First-principles data

crystal & symmetry & theory & remark & ΔE$_{f}$ [eV atom⁻¹] \\
\hline
Na$_{2}$GeBr$_{4}$ & Cmmm & DFT-r2SCAN & - & -1.38 \\
MgSn$_{2}$S$_{3}$ & Immm & DFT-PBEsol & - & -0.75 \\
Ga5As2Sb3 & R3m & DFT-HSE06 & doubtful: it includes the strain energy of another functional's geometry & -0.30 \\
Al$_{3}$Ga$_{2}$N$_{4}$P & Imm2 & DFT-HSE06 & - & -0.86 \\